Ce3CmV4O16 (C222) | r2SCAN+U | V/N: 14.7 Å3/atom